Calculated properties

PBE0-D3(BJ) on r2SCAN+rVV10 geometries predicts that the reaction Sc-O + HF → Sc-F + H-O of one molecule with one Sc-O bond in Sc$_2$O$_3$ with an amorphous structure (one 2.11 Å Sc–O bond selected for low product energy, attacked Sc with 6 O neighbours, leaving O with 4 Sc neighbours at 101°, 104° and 113° to the bond) (remark: the same calculation in r2SCAN+rVV10 missed its lab check on reaction energies; a learned potential made the glass; other bonds change too; the search is unsure in glasses with a metal; the molecule falls apart with no barrier; the attacked bond doesn't fully break) has a reaction energy ΔE referenced to the isolated molecule and the bare glass, negative if favorable of -1.85 eV. optB88-vdW//rev-vdW-DF2 gives AlH3(N(CH3)3) adsorbed on Ru(0001) precovered with 2.5 acac per nm² (1.59 nm² cell, acac: acetylacetonate) (remark: the same calculation in rev-vdW-DF2 missed its lab check on clean surfaces) an adsorption energy E$_{ads}$ (negative = bound) of -3.28 eV. HSE06 hybrid DFT predicts that the B$_{Sn}$ defect in inverse spinel Zn$_2$SnO$_4$ in #91 (using elemental reference phases for the atomic chemical potentials) (remark: not checked against measurements) has a ΔH$_f$ (E$_F$ = E$_{VBM}$ + E$_g$/2) of 0.93 eV, an energetically most favorable charge state, Fermi level halfway between VBM and CBM of -1 e, a formation energy E$_f$ of the defect with charge +2 for a Fermi level at the top of the valence band of -0.81 eV, a formation energy E$_f$ of the defect with charge +1 for a Fermi level at the top of the valence band of 0.15 eV, a formation energy E$_f$ of the defect with charge 0 for a Fermi level at the top of the valence band of 1.35 eV and a formation energy E$_f$ of the defect with charge -1 for a Fermi level at the top of the valence band of 2.59 eV. r2SCAN+rVV10 predicts that an antiparallel heterostructure with CdI$_2$-type ZnCl$_2$ as the upper layer and PtS$_2$ as the lower layer, AbC AcB stacked (stacking listed bottom to top, anions in uppercase, layers strained to a common in-plane lattice constant) (remark: not checked against measurements) has a theoretical energy gap of 2.01 eV. LAK with a full core hole on r2SCAN geometries predicts that an O atom (neighbours Zn at 1.84 Å (which has 3 O), Zn at 1.89 Å (4 O), In at 2.02 Å (5 O); 3.56 Å from the defect) at an O vacancy (charge 0; the missing O was bonded to 1 In and 3 Zn; nearest metals Zn at 1.7 Å, In at 2.4 Å, Zn at 2.4 Å, Zn at 2.7 Å and Zn at 3.0 Å) in amorphous ternary oxide containing indium and zinc in a mole ratio of 1 to 2 (spectrum broadened by 1 eV, photon energies calibrated using the experimental ZnO peak) (remark: such values missed their lab check; a learned potential made the glass) has a rising-edge energy at 0.25 Mb in the O K-edge absorption spectrum of 531.40 eV, a center of gravity of the O K-edge absorption from 528 to 548 eV of 538.53 eV, a X-ray absorption peak energy E$_p$ (O K edge, 1st of 3 peaks) of 532.8 eV, an energy of the 2nd of 3 maxima in the oxygen K-edge X-ray absorption spectrum of 537.3 eV and an O K-edge absorption peak energy (3rd of 3 peaks) of 540.0 eV. r2SCAN meta-GGA predicts that Si$_3$N$_4$ in #159 (α-Si$_3$N$_4$-type, shear plane (11$\bar{2}$0), shear direction [0001], stress-free in all other components) (remark: the indices depend on the axes' setting, which may be turned 180° about c from the usual one) has an energy increase ΔE relative to the unsheared crystal at 1.4% shear strain of 0.9 meV/atom, an energy increase ΔE relative to the unsheared crystal at 3.5% shear strain of 5.5 meV/atom, an energy increase ΔE relative to the unsheared crystal at 7% shear strain of 21.9 meV/atom, an energy increase ΔE relative to the unsheared crystal at 10.5% shear strain of 49.4 meV/atom, an energy increase ΔE relative to the unsheared crystal at 14% shear strain of 87.7 meV/atom and an energy increase ΔE relative to the unsheared crystal at 17.5% shear strain of 136.6 meV/atom. r2SCAN meta-GGA gives migration of the Hf$_{Ge}$–v$_{Ge}$ pair in rutile GeO$_2$ in #136 (path: the lowest for long-range travel along one line, charge -4) (remark: a rival form or path lies close; not checked against measurements) an activation energy for migration under hydrostatic strain, volume change -1.5% of 3.339 eV, an activation energy for migration under hydrostatic strain, volume change +1.5% of 3.278 eV, a migration energy at -2% biaxial strain in the (001) plane of 3.085 eV, a migration energy at +2% biaxial strain in the (001) plane of 3.443 eV, an E$_m$ under [100] uniaxial stress at -1% strain (most favourable orientation) of 3.240 eV and an E$_m$ under [100] uniaxial stress at +1% strain (most favourable orientation) of 3.292 eV. rev-vdW-DF2 gives the band of the bend of CH bonded to two C, Ir and Pt (mixed with the rock of CH2 bonded to C and Ir; the 5th highest in wavenumber of 5 such; 3 modes per cell) at the reacting site after the step Pt(MeCp)Me3 → C9H15Pt* + H* (Pt(MeCp)Me3 dissociates at a C-H bond of the ring's methyl) on uncovered (111) face of iridium (A$_{cell}$ = 1.0 nm²) (remark: not checked against measurements; the product may have lower forms) an I$_{IR}$ per cell (E ⊥ surface) of 19 km/mol. B2GP-PLYP-D3(BJ)//ωB97X-D3(BJ) gives the gas-phase dissociation Pt(CO)3(PMe3) → Pt(CO)3 + PMe3 (remark: not checked against measurements) a 0 K bond dissociation energy of 1.45 eV. PBEsol on rescaled r2SCAN geometries predicts that a free-standing 0.68 nm thick (112) film of NbAs in #109 (thickness: 6 atomic layers, non-equivalent faces, top termination: Nb, top-side adsorbate: Cl (ordered, 3.2 atoms/nm²), T = 300 K, J ∥ [1$\bar{1}$0]) (remark: not checked against measurements; functionals differ widely on its moments) has a Sharvin conductance per unit width of 2.72 G₀/nm, a ballistic conductance per unit cross-sectional area of 0.312 ×10¹⁵ S/m², an area-normalized ballistic conductance relative to bulk of 5.08, a conductivity relative to bulk at the same constant relaxation time of 1.76, a majority-spin ballistic conductance fraction G$_{maj}$/(G$_{maj}$ + G$_{min}$) of 61 % and a fraction of the adsorbate-free film's ballistic conductance along the same lattice direction of 0.764. r2SCAN+rVV10 gives the band of the O-H stretch of OH bonded to Si (one mode per cell) at the reacting site after the step O-H* + (O)2Hf(C5H5)(NMe2)* → (O)3Hf(C5H5)* + HNMe2 (earlier: HfCp(NMe2)3 binds at O-H and loses NMe2 as HNMe2, then the grafted group loses NMe2 as HNMe2 to another O-H) on OH-terminated amorphous SiO$_2$ (4.1 OH nm⁻²) (A$_{cell}$ = 1.5 nm²) (remark: not checked against measurements; one small patch, and a learned potential made the glass; the product may have lower forms) an I$_{IR}$ per cell (E ⊥ surface) of 0.4 km/mol. ωB97X-D3(BJ) predicts that the gas-phase reaction Ta(CH$_3$)$_3$Cl$_2$ + PH$_3$ → Ta(CH$_3$)$_3$(PH$_2$)Cl + HCl has a ΔS‡(298 K, 1 bar) relative to separated reactants on the singlet surface of -159.2 J/(mol K) and a ZPE contribution to ΔH‡ relative to the separated reactants on the singlet surface of -0.7 kJ/mol. PBEsol on HSE06 geometries predicts that the Hg$_{Ge}$ defect in diamond-cubic Ge in #227 (at the measured lattice, charge 0, spin 1, about C3v symmetry, nucleus: Hg with 4 Ge at 2.50 to 2.57 Å, part of the defect and with the most spin) (remark: the ground state is unsure; probably depends on the cell's size; sensitive to the k-mesh) has a spin-up minus spin-down electron count in the atom's Voronoi cell of 0.135 electrons. r2SCAN+rVV10 gives zinc blende GaN with Zn on 25% of the cation sites and Ge on 25% of the cation sites (stress-free, one quasi-random Ga24Zn12Ge12N48 cell) (remark: the same calculation in HSE06 missed its lab check) a theoretical energy gap (counting any defect levels) of 1.04 eV. CCSD(T)//ωB97X-D3(BJ) gives gaseous VCp(OH) (name: (cyclopentadienyl)(hydroxo)vanadium) (remark: not checked against measurements; the ion is at best metastable) an electron affinity E(optimized neutral) − E(optimized anion) of -0.25 eV and an anion VDE of 0.37 eV. r2SCAN molecular dynamics gives the recoil ejection of Si from the surface of bare CoSi2(111), ending in a Si-Co-Si trilayer (kick along the outward normal to the Si atom, which has 3 Si-Si and 3 Si-Co bonds to the surface and is outermost, 1.10 nm² cell at 0 K, one trajectory after a recoil of 6.962 eV) a vertical rise Δz of Si at 89.27 fs of 3.53 Å and a vertical rise Δz of Si at 121.07 fs of 4.06 Å. G0W0@ωB97X-D3(BJ)//ωB97X-D3(BJ) predicts that gaseous AlH3(CO) (name: carbonyltrihydridoaluminium) (remark: not checked against measurements) has a negative of the energy of occupied level 2 relative to vacuum, counted from the highest, degenerate levels grouped of 13.4 eV, a negative of the energy of occupied level 3 relative to vacuum, counted from the highest, degenerate levels grouped of 17.4 eV, a negative of the energy of occupied level 4 relative to vacuum, counted from the highest, degenerate levels grouped of 18.3 eV, a negative of the energy of occupied level 5 relative to vacuum, counted from the highest, degenerate levels grouped of 21.1 eV and a negative of the energy of occupied level 6 relative to vacuum, counted from the highest, degenerate levels grouped of 37.4 eV. LAK on r2SCAN geometries predicts that a Ga atom (bonded to 4 O; 3.61 Å from the defect) at an O vacancy (charge 0; the missing O was bonded to 1 In and 3 Ga; nearest metals Ga at 1.5 Å, Ga at 2.0 Å, Ga at 2.4 Å, In at 2.5 Å and Ga at 3.2 Å) in amorphous In-Ga-Zn oxide (In:Ga:Zn = 1:4:1) (remark: such values missed their lab check; a learned potential made the glass) has a ⁷¹Ga quadrupolar coupling constant C_Q of 27.8 MHz. rev-vdW-DF2 with HSE06 band edges predicts that W on Zn's site in MgZn7Se8 in F-43m (an ordered alloy, on the 4b site with 4 Se neighbours at a mean 2.47 Å, with the pure elements as reservoirs) (remark: not checked against measurements) has a ΔH$_f$ (E$_F$ = E$_{VBM}$ + E$_g$/2) of 4.18 eV and an energetically most favorable charge state, Fermi level halfway between VBM and CBM of 2 e. r2SCAN meta-GGA predicts that an O atom (bonded to 2 Ga and 1 Zn; 3.27 Å from the defect) at an O vacancy (charge 0; the missing O was bonded to 2 Ga and 1 Zn; nearest metals Ga at 1.5 Å, Ga at 1.6 Å, Zn at 2.4 Å, Zn at 3.1 Å and Ga at 3.2 Å) in amorphous ternary oxide containing gallium and zinc in a mole ratio of 2 to 1 (remark: not checked against measurements; a learned potential made the glass; with the core hole its sign may differ) has a ΔE$_B$(O 1s, initial state) with respect to the pristine-film O average of -0.09 eV and an O 1s binding energy shift in the initial-state approximation, relative to the same atom without the defect of -0.04 eV. r2SCAN meta-GGA gives substitutional Ge on an Hf site near the amorphous HfO$_2$/amorphous InGaZn$_4$O$_7$ interface (within a-HfO$_2$, 1.1 Å beyond interface 1, first shell of 5 O) (remark: one site in one model; shallow levels aren't counted; includes a wider rearrangement of the stack) a stable charge state at the VBM of amorphous InGaZn$_4$O$_7$ of 2 e and a q(E$_F$ = E$_{CBM}$), a-InGaZn$_4$O$_7$ of 0.00 e. transition-state theory with Eckart tunneling on PBE0-D3(BJ)//ωB97X-D3(BJ) predicts that the gas-phase ligand exchange Ir(hfac)(CO)2 + SiH3N(CH3)2 → Ir(N(CH3)2)(CO)2 + SiH3OC(CF3)(CHC(CF3)(O)) (hfac: hexafluoroacetylacetonate) (remark: not checked against measurements; a far lower saddle may exist) has a log10(k$_∞$/cm³ molecule⁻¹ s⁻¹) at 100 °C of -25.6, a log10(k$_∞$/cm³ molecule⁻¹ s⁻¹) at 200 °C of -23.1, a log10(k$_∞$/cm³ molecule⁻¹ s⁻¹) at 300 °C of -22.1 and a log10(k$_∞$/cm³ molecule⁻¹ s⁻¹) at 400 °C of -21.4. r2SCAN meta-GGA predicts that an added O atom (bonded to 5 W at 1.93 to 2.31 Å; 2.5 Å into the electrode from the electrode's outer plane) at interstitial O (2.5 Å into the electrode from the electrode's outer plane) in a stack of monoclinic HfO$_2$(010) between tungsten(110) electrodes (remark: one small model of the interface) has a ground-state Bader charge of O of -1.32 e. rev-vdW-DF2 predicts that palladium incorporated at one Si lattice site 1.9 Å beneath the TaSi$_2$(10$\bar{1}$2) surface (Si-terminated) has a Δz of Pd from the topmost clean-surface atoms (positive outward) of -1.91 Å, an off-center displacement of Pd of 0.09 Å, a shortest d(Pd–Si) of 2.52 Å, a shortest d(Pd–Ta) of 2.68 Å, a Bader charge on Pd of -0.88 e and a maximum host-atom displacement Δr$_{max}$ of 0.15 Å. r2SCAN meta-GGA gives an O atom (bonded to 2 In, 1 Ga and 1 Zn; 2.95 Å from the defect) at an O vacancy holding one H (charge -1; as H on metal; the missing O was bonded to 1 In, 1 Ga and 2 Zn; nearest metals In at 1.7 Å, Zn at 2.1 Å, Zn at 2.2 Å, Ga at 2.6 Å and Ga at 3.5 Å) in amorphous In-Ga-Zn oxide (In:Ga:Zn = 1:1:2) (remark: not checked against measurements; a learned potential made the glass; metals trap two of the electrons, and in HSE06 such forms are almost never as stable as charge +1; without the cell's charged background, about 0.2 eV higher per unit of positive charge; with the core hole its sign may differ) a ΔE$_B$(O 1s, initial state) with respect to the pristine-film O average of 0.32 eV and an O 1s binding energy shift in the initial-state approximation, relative to the same atom without the defect of 0.03 eV. RPBE on r2SCAN geometries predicts that the La$_{Ta}$ defect in Ta$_2$C in #164 (element-rich limits at μ$_i$ = μ$_i$(pure element) or where a vacancy formation energy reaches zero, other compounds neglected) (remark: not checked against measurements) has a La impurity formation energy in the Ta-rich limit, referenced to bulk La of 4.54 eV and a La impurity formation energy in the C-rich limit, referenced to bulk La of 3.55 eV. RPBE on rescaled r2SCAN geometries predicts that F trapped at a vacancy of Si in ZrSi$_2$ in #63 (symmetry-distinct Si site of lowest energy, 2 F–Zr and 3 F–Si contacts, vacancy creation included, F$_2$ gas and elemental Si as reservoirs) (remark: not checked against measurements) has a dissolution energy neglecting zero-point vibrations of -1.33 eV and an energy of solution corrected for zero-point vibrations using r2SCAN frequencies of -1.32 eV. LAK on r2SCAN geometries predicts that an O atom (bonded to 2 Ga and 1 Zn; 3.89 Å from the defect) at interstitial H (charge +1; as a hydroxyl; nearest metals Zn at 2.3 Å, Ga at 2.3 Å, Zn at 2.4 Å, Ga at 2.6 Å and Ga at 2.6 Å) in amorphous ternary oxide containing gallium and zinc in a mole ratio of 1 to 1 (remark: such values missed their lab check; a learned potential made the glass; the sign means little, as η is near 1) has a ¹⁷O quadrupolar coupling constant C_Q of -4.20 MHz. B3LYP-D4/C-PCM with no outer waters gives the aqueous [TeF$_2$(OH)$_3$]⁻ ion (distorted square pyramid, spin multiplicity 1) a highest harmonic vibrational frequency of 3754 cm^-1. DD-r2SCAN gives the v$_{O}$–C$_{O}$ pair in monoclinic HfO$_2$ in #14 (at O sites with 4 Hf neighbors (average 2.20 Å) and 3 Hf neighbors (average 2.08 Å), spin moment 0 μB in the +2 charge state and 1 μB in the +1 charge state, with the +2 charge state in a metastable structure) (remark: one charge is never the lowest (negative U); a lower electronic state was found; such values missed their lab check) a relaxation energy in charge state +2, from the equilibrium geometry of charge state +1 of 1.51 eV and a relaxation energy in charge state +1, from the equilibrium geometry of charge state +2 of 3.45 eV. HISS predicts that vanadium substituting for Zr in monoclinic ZrO$_2$ in #14 (total spin moment of 0 μB in the +1 charge state and 1 μB in the 0 charge state) has a configuration-coordinate difference ΔQ between the q = +1 and q = 0 equilibrium geometries of 2.61 amu^½ Å and a largest shift in atomic position between the relaxed +1 and 0 charge states of 0.33 Å. RPBE//rev-vdW-DF2 gives the reaction SiBrCH3* → CH3* + SiBr* on Mo(110) a transition-state energy relative to the adsorbed reactant of 0.41 eV.